Simulation summary

Lithium-site chromium in lithium metagermanate (Li2GeO3) (space group Cmc2_1) (growth conditions giving the lowest defect formation energy) was studied in r²SCAN with HSE06 band edges (remark: further charges may be stable), where its formation energy with the Fermi level at midgap equals 1.29 eV.
An interstitial hydrogen atom in BiMgVO5 (space group P2_1/c) was studied in DFT-HSE06, where its (1+/0) donor level above the valence band equals 2.86 eV and its (1+/0) donor level below the conduction band equals 1.53 eV.
Within DFT-r2SCAN, a neutral missing silicon atom in Zn2Si2As3P (space group C2) (under silicon-rich conditions) (remark: ends as As on Si's site beside a vacancy of As) is found to have a total magnetic moment change ΔM of 0.0 μB.
Mercury-site promethium in MgHgZn2S4 (space group I-42m) was studied in r²SCAN with HSE06 band edges (remark: further charges may be stable; 4f levels left out), where its (1+/1-) transition level above the valence band equals 2.62 eV and its (1+/1-) transition level below the conduction band equals 0.06 eV.
Within r²SCAN+rVV10, tantalum(IV) telluride (TaTe2) (space group P6_3/mmc) (layer: kind 1 of 2) is found to have a monolayer thickness excluding van der Waals radii of 3.60 angstrom, a lattice strain on going from bulk to free-standing monolayer of 0.0 %, a repeat distance per layer in the bulk of 6.91 angstrom and a shortest interlayer contact of 3.93 angstrom.
F on S's site in Mg3SeS2 (space group Immm) (in the growth that favours it most) was studied in r²SCAN with HSE06 band edges (remark: further charges may be stable), where its formation energy with the Fermi level at midgap equals 0.28 eV.
Within DFT-r2SCAN, a ScZr2N2(0 0 1) slab (space group Immm) (terminated by half a layer of Sc over N) is found to have a vacuum work function of 2.68 eV.
Te on Bi's site in Y3BiO3 (space group C2/m) was studied in DFT-HSE06, where its (1+/1-) transition level above the valence band equals 0.34 eV and its (1+/1-) transition level below the conduction band equals 0.37 eV.